DFT results

LaAlO<sub>3</sub> (I4/mcm, tetragonal) was studied in LDA (remark: doubtful: it includes the strain energy of another functional's geometry), where its ΔE<sub>f</sub> equals -3.66 eV atom⁻¹. When La2Al2O6 (R-3c) is measured, the formation enthalpy is -3588 kJ/mol (298 K).

Within PBE, LaYF<sub>6</sub> (P2/m, monoclinic) (remark: doubtful) is found to have a ΔE<sub>f</sub> of -4.10 eV atom⁻¹.